Boltzmann equation in PET-MAD (on a structure that the potential relaxed and DFT didn't) predicts that Cs4CdP2 (R-3m) (temperature: 300) has an average κL at 300 K (MLIP, BTE) of 0.50 W/(m K), a maximum directional lattice thermal conductivity κ_lat at T = 300 K (BTE with MLIP force constants) of 0.50 W/(m K), a smallest eigenvalue of κ_lat (ML potential, phonon BTE, T = 300 K) of 0.40 W/(m K), a MLIP-based Boltzmann-transport lattice thermal conductivity anisotropy (highest/lowest direction) at 300 K of 1.41, a Tr(κL)/3 of the isotope-pure crystal at 300 K from the phonon Boltzmann equation with an ML interatomic potential of 0.50 W/(m K) and a MLIP-predicted mean relative line width of the phonon modes at 300 K from the Peierls-Boltzmann equation of 6.9 %.
Boltzmann equation in PET-MAD (on a structure that the potential relaxed and DFT didn't) gives F₆MgRbSc (F4̄3m, cubic) (temperature: 300) an average κL at 300 K (MLIP, BTE) of 4.30 W/(m K), a maximum directional lattice thermal conductivity κ_lat at T = 300 K (BTE with MLIP force constants) of 4.30 W/(m K), a smallest eigenvalue of κ_lat (ML potential, phonon BTE, T = 300 K) of 4.30 W/(m K), a MLIP-based Boltzmann-transport lattice thermal conductivity anisotropy (highest/lowest direction) at 300 K of 1.00, a Tr(κL)/3 of the isotope-pure crystal at 300 K from the phonon Boltzmann equation with an ML interatomic potential of 4.30 W/(m K) and a MLIP-predicted mean relative line width of the phonon modes at 300 K from the Peierls-Boltzmann equation of 2.4 %.
Boltzmann equation in PET-OMat (on a structure that the potential relaxed and DFT didn't) gives BaNiP2 (Cmcm) (temperature: 300) an average κL at 300 K (MLIP, BTE) of 3.40 W/(m K), a maximum directional lattice thermal conductivity κ_lat at T = 300 K (BTE with MLIP force constants) of 4.50 W/(m K), a smallest eigenvalue of κ_lat (ML potential, phonon BTE, T = 300 K) of 1.90 W/(m K), a MLIP-based Boltzmann-transport lattice thermal conductivity anisotropy (highest/lowest direction) at 300 K of 2.33, a Tr(κL)/3 of the isotope-pure crystal at 300 K from the phonon Boltzmann equation with an ML interatomic potential of 3.40 W/(m K) and a MLIP-predicted mean relative line width of the phonon modes at 300 K from the Peierls-Boltzmann equation of 1.9 %.
Boltzmann equation in PET-MAD, on a structure that the potential relaxed and DFT didn't predicts that Ca₂CuPS (P6₃/mmc, hexagonal) (temperature: 300) has an average κL at 300 K (MLIP, BTE) of 6.78 W/(m K), a maximum directional lattice thermal conductivity κ_lat at T = 300 K (BTE with MLIP force constants) of 8.06 W/(m K), a smallest eigenvalue of κ_lat (ML potential, phonon BTE, T = 300 K) of 4.22 W/(m K), a MLIP-based Boltzmann-transport lattice thermal conductivity anisotropy (highest/lowest direction) at 300 K of 1.91, a Tr(κL)/3 of the isotope-pure crystal at 300 K from the phonon Boltzmann equation with an ML interatomic potential of 6.96 W/(m K) and a MLIP-predicted mean relative line width of the phonon modes at 300 K from the Peierls-Boltzmann equation of 1.1 %.
Experimentally, ZrO2 (P21/c) has a thermal conductivity of 7.1 W/(m K) (monoclinic, ceramic, 298 K, undoped). Boltzmann equation in PET-OMAD (on a structure that the potential relaxed and DFT didn't) predicts that monoclinic zirconium oxide (P2₁/c, monoclinic) (temperature: 300) has an average κL at 300 K (MLIP, BTE) of 9.00 W/(m K), a maximum directional lattice thermal conductivity κ_lat at T = 300 K (BTE with MLIP force constants) of 10.10 W/(m K), a smallest eigenvalue of κ_lat (ML potential, phonon BTE, T = 300 K) of 7.40 W/(m K), a MLIP-based Boltzmann-transport lattice thermal conductivity anisotropy (highest/lowest direction) at 300 K of 1.36, a Tr(κL)/3 of the isotope-pure crystal at 300 K from the phonon Boltzmann equation with an ML interatomic potential of 9.10 W/(m K) and a MLIP-predicted mean relative line width of the phonon modes at 300 K from the Peierls-Boltzmann equation of 1.8 %.
Boltzmann equation in PET-MAD, on a structure that the potential relaxed and DFT didn't predicts that MgNaSb (F4̄3m, cubic) (temperature: 300, grain: 50) has an average κL at 300 K (MLIP, BTE) of 5.23 W/(m K), a maximum directional lattice thermal conductivity κ_lat at T = 300 K (BTE with MLIP force constants) of 5.23 W/(m K), a smallest eigenvalue of κ_lat (ML potential, phonon BTE, T = 300 K) of 5.23 W/(m K), a MLIP-based Boltzmann-transport lattice thermal conductivity anisotropy (highest/lowest direction) at 300 K of 1.00, a Tr(κL)/3 of the isotope-pure crystal at 300 K from the phonon Boltzmann equation with an ML interatomic potential of 5.29 W/(m K) and a MLIP-predicted mean relative line width of the phonon modes at 300 K from the Peierls-Boltzmann equation of 1.8 %.
Boltzmann equation in PET-OMat, on a structure that the potential relaxed and DFT didn't predicts that DyO₂SeY (P3̄m1, trigonal) (temperature: 300) has an average κL at 300 K (MLIP, BTE) of 8.31 W/(m K), a Tr(κL)/3 of the isotope-pure crystal at 300 K from the phonon Boltzmann equation with an ML interatomic potential of 8.76 W/(m K), a τ_4ph⁻¹/τ_tot⁻¹ for heat-carrying phonons at T = 300 K (machine-learned potential, Boltzmann equation) of 5 % and a phonon MFP at 50% of cumulative κL at 300 K from the Boltzmann transport equation with an MLIP of 31.7 nm.
Boltzmann equation in PET-MAD (on a structure that the potential relaxed and DFT didn't) gives ThNiSn (F-43m) (temperature: 300) an average κL at 300 K (MLIP, BTE) of 7.50 W/(m K), a maximum directional lattice thermal conductivity κ_lat at T = 300 K (BTE with MLIP force constants) of 7.50 W/(m K), a smallest eigenvalue of κ_lat (ML potential, phonon BTE, T = 300 K) of 7.50 W/(m K), a MLIP-based Boltzmann-transport lattice thermal conductivity anisotropy (highest/lowest direction) at 300 K of 1.00, a Tr(κL)/3 of the isotope-pure crystal at 300 K from the phonon Boltzmann equation with an ML interatomic potential of 7.70 W/(m K) and a MLIP-predicted mean relative line width of the phonon modes at 300 K from the Peierls-Boltzmann equation of 1.1 %.
Boltzmann equation in PET-MAD, on a structure that the potential relaxed and DFT didn't predicts that Ba2Mg2WSb2O12 (P312) (temperature: 300) has an average κL at 300 K (MLIP, BTE) of 3.41 W/(m K), a maximum directional lattice thermal conductivity κ_lat at T = 300 K (BTE with MLIP force constants) of 4.35 W/(m K), a smallest eigenvalue of κ_lat (ML potential, phonon BTE, T = 300 K) of 1.52 W/(m K), a MLIP-based Boltzmann-transport lattice thermal conductivity anisotropy (highest/lowest direction) at 300 K of 2.87, a Tr(κL)/3 of the isotope-pure crystal at 300 K from the phonon Boltzmann equation with an ML interatomic potential of 3.43 W/(m K) and a MLIP-predicted mean relative line width of the phonon modes at 300 K from the Peierls-Boltzmann equation of 1.9 %.
Boltzmann equation in PET-MAD (on a structure that the potential relaxed and DFT didn't) predicts that rutile zinc difluoride (P4₂/mnm, tetragonal) (temperature: 300) has an average κL at 300 K (MLIP, BTE) of 7.17 W/(m K).
Boltzmann equation in PET-OMat, on a structure that the potential relaxed and DFT didn't gives Rb2Ba2CeO5 (C2) (temperature: 300) an average κL at 300 K (MLIP, BTE) of 1.43 W/(m K), a maximum directional lattice thermal conductivity κ_lat at T = 300 K (BTE with MLIP force constants) of 1.73 W/(m K), a smallest eigenvalue of κ_lat (ML potential, phonon BTE, T = 300 K) of 1.13 W/(m K), a MLIP-based Boltzmann-transport lattice thermal conductivity anisotropy (highest/lowest direction) at 300 K of 1.53, a Tr(κL)/3 of the isotope-pure crystal at 300 K from the phonon Boltzmann equation with an ML interatomic potential of 1.43 W/(m K) and a MLIP-predicted mean relative line width of the phonon modes at 300 K from the Peierls-Boltzmann equation of 7.5 %.
Boltzmann equation in PET-MAD, on a structure that the potential relaxed and DFT didn't gives Cs₂Cu₂S₄Sn (C2, monoclinic) (temperature: 300) an average κL at 300 K (MLIP, BTE) of 0.41 W/(m K), a maximum directional lattice thermal conductivity κ_lat at T = 300 K (BTE with MLIP force constants) of 0.63 W/(m K), a smallest eigenvalue of κ_lat (ML potential, phonon BTE, T = 300 K) of 0.25 W/(m K), a MLIP-based Boltzmann-transport lattice thermal conductivity anisotropy (highest/lowest direction) at 300 K of 2.49, a Tr(κL)/3 of the isotope-pure crystal at 300 K from the phonon Boltzmann equation with an ML interatomic potential of 0.42 W/(m K) and a MLIP-predicted mean relative line width of the phonon modes at 300 K from the Peierls-Boltzmann equation of 6.2 %.
Boltzmann equation in PET-MAD, on a structure that the potential relaxed and DFT didn't predicts that O₈Pt₃Zn₂ (R3̄m, rhombohedral) (temperature: 300) has an average κL at 300 K (MLIP, BTE) of 23.93 W/(m K), a maximum directional lattice thermal conductivity κ_lat at T = 300 K (BTE with MLIP force constants) of 32.48 W/(m K), a smallest eigenvalue of κ_lat (ML potential, phonon BTE, T = 300 K) of 6.83 W/(m K), a MLIP-based Boltzmann-transport lattice thermal conductivity anisotropy (highest/lowest direction) at 300 K of 4.76, a Tr(κL)/3 of the isotope-pure crystal at 300 K from the phonon Boltzmann equation with an ML interatomic potential of 24.34 W/(m K) and a MLIP-predicted mean relative line width of the phonon modes at 300 K from the Peierls-Boltzmann equation of 1.3 %.
Boltzmann equation in PET-OMAD, on a structure that the potential relaxed and DFT didn't gives CsMoN₄Nb (P6₃, hexagonal) (temperature: 300) an average κL at 300 K (MLIP, BTE) of 1.65 W/(m K), a maximum directional lattice thermal conductivity κ_lat at T = 300 K (BTE with MLIP force constants) of 2.37 W/(m K), a smallest eigenvalue of κ_lat (ML potential, phonon BTE, T = 300 K) of 1.29 W/(m K), a MLIP-based Boltzmann-transport lattice thermal conductivity anisotropy (highest/lowest direction) at 300 K of 1.84, a Tr(κL)/3 of the isotope-pure crystal at 300 K from the phonon Boltzmann equation with an ML interatomic potential of 1.68 W/(m K) and a MLIP-predicted mean relative line width of the phonon modes at 300 K from the Peierls-Boltzmann equation of 5.9 %.
Boltzmann equation in PET-MAD, on a structure that the potential relaxed and DFT didn't predicts that HgO₆Sr₂Te (P2₁/c, monoclinic) (temperature: 300) has an average κL at 300 K (MLIP, BTE) of 1.68 W/(m K), a maximum directional lattice thermal conductivity κ_lat at T = 300 K (BTE with MLIP force constants) of 1.99 W/(m K), a smallest eigenvalue of κ_lat (ML potential, phonon BTE, T = 300 K) of 1.43 W/(m K), a MLIP-based Boltzmann-transport lattice thermal conductivity anisotropy (highest/lowest direction) at 300 K of 1.40, a Tr(κL)/3 of the isotope-pure crystal at 300 K from the phonon Boltzmann equation with an ML interatomic potential of 1.68 W/(m K) and a MLIP-predicted mean relative line width of the phonon modes at 300 K from the Peierls-Boltzmann equation of 3.6 %.
Boltzmann equation in PET-OMat, on a structure that the potential relaxed and DFT didn't gives NiSiZr (F4̄3m, cubic) (temperature: 300) an average κL at 300 K (MLIP, BTE) of 23.62 W/(m K), a maximum directional lattice thermal conductivity κ_lat at T = 300 K (BTE with MLIP force constants) of 23.62 W/(m K), a smallest eigenvalue of κ_lat (ML potential, phonon BTE, T = 300 K) of 23.62 W/(m K), a MLIP-based Boltzmann-transport lattice thermal conductivity anisotropy (highest/lowest direction) at 300 K of 1.00, a Tr(κL)/3 of the isotope-pure crystal at 300 K from the phonon Boltzmann equation with an ML interatomic potential of 25.35 W/(m K) and a MLIP-predicted mean relative line width of the phonon modes at 300 K from the Peierls-Boltzmann equation of 0.5 %.
Boltzmann equation in PET-MAD, on a structure that the potential relaxed and DFT didn't predicts that HfPtSi (F4̄3m, cubic) (temperature: 300) has an average κL at 300 K (MLIP, BTE) of 29.07 W/(m K), a maximum directional lattice thermal conductivity κ_lat at T = 300 K (BTE with MLIP force constants) of 29.07 W/(m K), a smallest eigenvalue of κ_lat (ML potential, phonon BTE, T = 300 K) of 29.07 W/(m K), a MLIP-based Boltzmann-transport lattice thermal conductivity anisotropy (highest/lowest direction) at 300 K of 1.00, a Tr(κL)/3 of the isotope-pure crystal at 300 K from the phonon Boltzmann equation with an ML interatomic potential of 30.33 W/(m K) and a MLIP-predicted mean relative line width of the phonon modes at 300 K from the Peierls-Boltzmann equation of 0.2 %.
Boltzmann equation in PET-OMat, on a structure that the potential relaxed and DFT didn't predicts that As₂CuLi₂Sm (P6₃mc, hexagonal) (temperature: 300) has an average κL at 300 K (MLIP, BTE) of 3.59 W/(m K), a maximum directional lattice thermal conductivity κ_lat at T = 300 K (BTE with MLIP force constants) of 4.27 W/(m K), a smallest eigenvalue of κ_lat (ML potential, phonon BTE, T = 300 K) of 2.25 W/(m K), a MLIP-based Boltzmann-transport lattice thermal conductivity anisotropy (highest/lowest direction) at 300 K of 1.90, a Tr(κL)/3 of the isotope-pure crystal at 300 K from the phonon Boltzmann equation with an ML interatomic potential of 3.64 W/(m K) and a MLIP-predicted mean relative line width of the phonon modes at 300 K from the Peierls-Boltzmann equation of 2.4 %.
Boltzmann equation in PET-OMAD, on a structure that the potential relaxed and DFT didn't predicts that arsenopyrite-type RuSbTe (temperature: 300) has an average κL at 300 K (MLIP, BTE) of 15.62 W/(m K), a maximum directional lattice thermal conductivity κ_lat at T = 300 K (BTE with MLIP force constants) of 16.63 W/(m K), a smallest eigenvalue of κ_lat (ML potential, phonon BTE, T = 300 K) of 14.93 W/(m K), a MLIP-based Boltzmann-transport lattice thermal conductivity anisotropy (highest/lowest direction) at 300 K of 1.11, a Tr(κL)/3 of the isotope-pure crystal at 300 K from the phonon Boltzmann equation with an ML interatomic potential of 16.33 W/(m K) and a MLIP-predicted mean relative line width of the phonon modes at 300 K from the Peierls-Boltzmann equation of 0.3 %.
Boltzmann equation in PET-OMat, on a structure that the potential relaxed and DFT didn't gives AuLaTe₂ (Pbcm, orthorhombic) (temperature: 300) an average κL at 300 K (MLIP, BTE) of 0.74 W/(m K), a maximum directional lattice thermal conductivity κ_lat at T = 300 K (BTE with MLIP force constants) of 0.91 W/(m K), a smallest eigenvalue of κ_lat (ML potential, phonon BTE, T = 300 K) of 0.41 W/(m K), a MLIP-based Boltzmann-transport lattice thermal conductivity anisotropy (highest/lowest direction) at 300 K of 2.23, a Tr(κL)/3 of the isotope-pure crystal at 300 K from the phonon Boltzmann equation with an ML interatomic potential of 0.74 W/(m K) and a MLIP-predicted mean relative line width of the phonon modes at 300 K from the Peierls-Boltzmann equation of 3.7 %.
Boltzmann equation in PET-MAD, on a structure that the potential relaxed and DFT didn't gives CaO₆PtRh₂ (Cmcm, orthorhombic) (temperature: 300) an average κL at 300 K (MLIP, BTE) of 24.49 W/(m K), a maximum directional lattice thermal conductivity κ_lat at T = 300 K (BTE with MLIP force constants) of 37.21 W/(m K), a smallest eigenvalue of κ_lat (ML potential, phonon BTE, T = 300 K) of 4.94 W/(m K), a MLIP-based Boltzmann-transport lattice thermal conductivity anisotropy (highest/lowest direction) at 300 K of 7.54, a Tr(κL)/3 of the isotope-pure crystal at 300 K from the phonon Boltzmann equation with an ML interatomic potential of 24.71 W/(m K) and a MLIP-predicted mean relative line width of the phonon modes at 300 K from the Peierls-Boltzmann equation of 0.7 %.
Boltzmann equation in PET-MAD, on a structure that the potential relaxed and DFT didn't predicts that NaZn2ScS4 (P-3m1) (temperature: 300) has an average κL at 300 K (MLIP, BTE) of 6.58 W/(m K), a maximum directional lattice thermal conductivity κ_lat at T = 300 K (BTE with MLIP force constants) of 8.20 W/(m K), a smallest eigenvalue of κ_lat (ML potential, phonon BTE, T = 300 K) of 3.34 W/(m K), a MLIP-based Boltzmann-transport lattice thermal conductivity anisotropy (highest/lowest direction) at 300 K of 2.46, a Tr(κL)/3 of the isotope-pure crystal at 300 K from the phonon Boltzmann equation with an ML interatomic potential of 6.75 W/(m K) and a MLIP-predicted mean relative line width of the phonon modes at 300 K from the Peierls-Boltzmann equation of 1.8 %.
Boltzmann equation in PET-MAD, on a structure that the potential relaxed and DFT didn't predicts that N₂TeZr₂ (P6₃/mmc, hexagonal) (temperature: 300) has an average κL at 300 K (MLIP, BTE) of 11.59 W/(m K), a maximum directional lattice thermal conductivity κ_lat at T = 300 K (BTE with MLIP force constants) of 13.12 W/(m K), a smallest eigenvalue of κ_lat (ML potential, phonon BTE, T = 300 K) of 8.51 W/(m K), a MLIP-based Boltzmann-transport lattice thermal conductivity anisotropy (highest/lowest direction) at 300 K of 1.54, a Tr(κL)/3 of the isotope-pure crystal at 300 K from the phonon Boltzmann equation with an ML interatomic potential of 12.35 W/(m K) and a MLIP-predicted mean relative line width of the phonon modes at 300 K from the Peierls-Boltzmann equation of 1.2 %.
Boltzmann equation in PET-OMAD (on a structure that the potential relaxed and DFT didn't) predicts that hafnium diselenide (HfSe₂) (R3̄m, rhombohedral) (temperature: 300) has an average κL at 300 K (MLIP, BTE) of 6.30 W/(m K), a maximum directional lattice thermal conductivity κ_lat at T = 300 K (BTE with MLIP force constants) of 9.10 W/(m K), a smallest eigenvalue of κ_lat (ML potential, phonon BTE, T = 300 K) of 0.80 W/(m K), a MLIP-based Boltzmann-transport lattice thermal conductivity anisotropy (highest/lowest direction) at 300 K of 11.22, a Tr(κL)/3 of the isotope-pure crystal at 300 K from the phonon Boltzmann equation with an ML interatomic potential of 6.40 W/(m K) and a MLIP-predicted mean relative line width of the phonon modes at 300 K from the Peierls-Boltzmann equation of 3.5 %.
Boltzmann equation in PET-MAD (on a structure that the potential relaxed and DFT didn't) gives BaPdS2 (Cmcm) (temperature: 300) an average κL at 300 K (MLIP, BTE) of 2.30 W/(m K), a maximum directional lattice thermal conductivity κ_lat at T = 300 K (BTE with MLIP force constants) of 3.30 W/(m K), a smallest eigenvalue of κ_lat (ML potential, phonon BTE, T = 300 K) of 1.60 W/(m K), a MLIP-based Boltzmann-transport lattice thermal conductivity anisotropy (highest/lowest direction) at 300 K of 2.02, a Tr(κL)/3 of the isotope-pure crystal at 300 K from the phonon Boltzmann equation with an ML interatomic potential of 2.30 W/(m K) and a MLIP-predicted mean relative line width of the phonon modes at 300 K from the Peierls-Boltzmann equation of 2.4 %.
Boltzmann equation in PET-OMat, on a structure that the potential relaxed and DFT didn't gives alpha-sodium monouranate (temperature: 300) an average κL at 300 K (MLIP, BTE) of 3.03 W/(m K), a maximum directional lattice thermal conductivity κ_lat at T = 300 K (BTE with MLIP force constants) of 6.01 W/(m K), a smallest eigenvalue of κ_lat (ML potential, phonon BTE, T = 300 K) of 1.44 W/(m K), a MLIP-based Boltzmann-transport lattice thermal conductivity anisotropy (highest/lowest direction) at 300 K of 4.16, a Tr(κL)/3 of the isotope-pure crystal at 300 K from the phonon Boltzmann equation with an ML interatomic potential of 3.03 W/(m K) and a MLIP-predicted mean relative line width of the phonon modes at 300 K from the Peierls-Boltzmann equation of 4.4 %.
Boltzmann equation in PET-MAD, on a structure that the potential relaxed and DFT didn't gives K3Na3As2 (P21/m) (temperature: 300) an average κL at 300 K (MLIP, BTE) of 0.64 W/(m K), a maximum directional lattice thermal conductivity κ_lat at T = 300 K (BTE with MLIP force constants) of 0.74 W/(m K), a smallest eigenvalue of κ_lat (ML potential, phonon BTE, T = 300 K) of 0.56 W/(m K), a MLIP-based Boltzmann-transport lattice thermal conductivity anisotropy (highest/lowest direction) at 300 K of 1.31, a Tr(κL)/3 of the isotope-pure crystal at 300 K from the phonon Boltzmann equation with an ML interatomic potential of 0.64 W/(m K) and a MLIP-predicted mean relative line width of the phonon modes at 300 K from the Peierls-Boltzmann equation of 6.5 %.
Boltzmann equation in PET-MAD, on a structure that the potential relaxed and DFT didn't gives Cs2HfO3 (Cmcm) (temperature: 300) an average κL at 300 K (MLIP, BTE) of 1.41 W/(m K), a maximum directional lattice thermal conductivity κ_lat at T = 300 K (BTE with MLIP force constants) of 2.68 W/(m K), a smallest eigenvalue of κ_lat (ML potential, phonon BTE, T = 300 K) of 0.73 W/(m K), a MLIP-based Boltzmann-transport lattice thermal conductivity anisotropy (highest/lowest direction) at 300 K of 3.66, a Tr(κL)/3 of the isotope-pure crystal at 300 K from the phonon Boltzmann equation with an ML interatomic potential of 1.41 W/(m K) and a MLIP-predicted mean relative line width of the phonon modes at 300 K from the Peierls-Boltzmann equation of 5.0 %.
Boltzmann equation in PET-MAD, on a structure that the potential relaxed and DFT didn't gives La₂O₂Te₂Zn (P4̄m2, tetragonal) (temperature: 300, grain: 20) an average κL at 300 K (MLIP, BTE) of 4.59 W/(m K), a maximum directional lattice thermal conductivity κ_lat at T = 300 K (BTE with MLIP force constants) of 5.56 W/(m K), a smallest eigenvalue of κ_lat (ML potential, phonon BTE, T = 300 K) of 2.64 W/(m K), a MLIP-based Boltzmann-transport lattice thermal conductivity anisotropy (highest/lowest direction) at 300 K of 2.11, a Tr(κL)/3 of the isotope-pure crystal at 300 K from the phonon Boltzmann equation with an ML interatomic potential of 4.64 W/(m K) and a MLIP-predicted mean relative line width of the phonon modes at 300 K from the Peierls-Boltzmann equation of 1.8 %.
Boltzmann equation in PET-MAD, on a structure that the potential relaxed and DFT didn't predicts that KNaBe2P2 (P-3m1) (temperature: 300) has an average κL at 300 K (MLIP, BTE) of 14.47 W/(m K), a maximum directional lattice thermal conductivity κ_lat at T = 300 K (BTE with MLIP force constants) of 19.77 W/(m K), a smallest eigenvalue of κ_lat (ML potential, phonon BTE, T = 300 K) of 3.89 W/(m K), a MLIP-based Boltzmann-transport lattice thermal conductivity anisotropy (highest/lowest direction) at 300 K of 5.08, a Tr(κL)/3 of the isotope-pure crystal at 300 K from the phonon Boltzmann equation with an ML interatomic potential of 14.60 W/(m K) and a MLIP-predicted mean relative line width of the phonon modes at 300 K from the Peierls-Boltzmann equation of 0.8 %.
Boltzmann equation in PET-MAD, on a structure that the potential relaxed and DFT didn't gives orthorhombic calcium bromide (temperature: 300) an average κL at 300 K (MLIP, BTE) of 1.39 W/(m K), a maximum directional lattice thermal conductivity κ_lat at T = 300 K (BTE with MLIP force constants) of 1.52 W/(m K), a smallest eigenvalue of κ_lat (ML potential, phonon BTE, T = 300 K) of 1.23 W/(m K), a MLIP-based Boltzmann-transport lattice thermal conductivity anisotropy (highest/lowest direction) at 300 K of 1.24, a Tr(κL)/3 of the isotope-pure crystal at 300 K from the phonon Boltzmann equation with an ML interatomic potential of 1.40 W/(m K) and a MLIP-predicted mean relative line width of the phonon modes at 300 K from the Peierls-Boltzmann equation of 3.5 %.
Boltzmann equation in PET-MAD, on a structure that the potential relaxed and DFT didn't predicts that CaNb₂O₄ (Pbcm, orthorhombic) (temperature: 300) has an average κL at 300 K (MLIP, BTE) of 14.83 W/(m K), a maximum directional lattice thermal conductivity κ_lat at T = 300 K (BTE with MLIP force constants) of 20.91 W/(m K), a smallest eigenvalue of κ_lat (ML potential, phonon BTE, T = 300 K) of 6.43 W/(m K), a MLIP-based Boltzmann-transport lattice thermal conductivity anisotropy (highest/lowest direction) at 300 K of 3.25, a Tr(κL)/3 of the isotope-pure crystal at 300 K from the phonon Boltzmann equation with an ML interatomic potential of 14.98 W/(m K) and a MLIP-predicted mean relative line width of the phonon modes at 300 K from the Peierls-Boltzmann equation of 0.7 %.